Computed values

With ωB97M-V/SMD//B3LYP-D4 with no outer waters, we obtain for [Co(C3H10N2)(H2O)4]²⁺(aq) (octahedral, quartet, ligand bound by 2 amine N; ligand, in any protonation state: 1,3-diaminopropane) a lowest Wiberg bond order from Co to the ligand's amine N of 0.22, a highest Wiberg bond order from Co to the ligand's amine N of 0.23 and a Co–O(water) Wiberg bond order of 0.14.